First-principles data

In₂Ga₄O₉ (P-3c1) by the study of doping limits (r²SCAN, against HSE06's band edges) → n-type doping limit below the conduction band minimum -0.87 eV, E_pin(p-type) − E_VBM 1.29 eV, lower of the n-type and p-type doping limits -0.87 eV
Hg₂CdTeSe₂ (Cmc2₁) by the study of doping limits (r²SCAN+rVV10, against HSE06's band edges) → n-type doping limit below the conduction band minimum -0.60 eV, E_pin(p-type) − E_VBM -0.05 eV